{"compound": "LiCu2Si(110)", "space_group": "Fm-3m, no. 225", "system": "4.0 Å thick", "method": "optB88-vdW", "remark": "doubtful: it includes the strain energy of another functional's geometry", "surface formation energy [J/m²]": 1.1}